DFT results

compound  space group  system  functional  mean distance to the nearest neighbour [Å]  distance between the film's outermost nuclei [Å]  shortest distance between two atoms [Å]
trigonal Ti4CP2N(11-20) surface  P-3m1  film 7.8 angstroms in thickness  r2SCAN  2.151  6.982  2.021